Computed values

## low-density amorphous InGaZnO4 (4.75 g/cm³) with an O vacancy, mean value over samples
HSE results
remark: a learned potential made the glass; not checked against measurements
long-range migration barrier from the deepest site (charge +2): 1.62 eV